Computed values

crystal	symmetry	system	method	remark	result
IrO2	P42/mnm	Zn on Ir's site	optB86b-vdW on r2SCAN geometries	not checked against measurements	defect formation energy of dissolved Zn, chemical potentials fixed by bulk Zn and bulk Ir -1.03 eV
cubic NbC	Fm-3m	Ni at an interstitial site	PBEsol on r2SCAN geometries	not checked against measurements; the ideal crystal is unstable in this method	solution energy of Ni relative to bulk Ni 3.83 eV
trigonal W2C	P-31m	Pd substituting for C, lowest-energy inequivalent site, rich limits bounded by the elemental phases or spontaneous vacancy formation, competing compounds not considered	PBEsol on r2SCAN geometries	not checked against measurements	heat of solution of bulk palladium at the W-rich limit 4.88 eV; heat of solution of bulk palladium at the C-rich limit 5.09 eV
Mo2N	I41/amd	Hf on Mo's site	optB86b-vdW on r2SCAN geometries	not checked against measurements; the host's order may not be its lowest; the perfect host can distort, which makes this less sure; may not be converged with the cell's size	defect formation energy of dissolved Hf, chemical potentials fixed by bulk Hf and bulk Mo -1.99 eV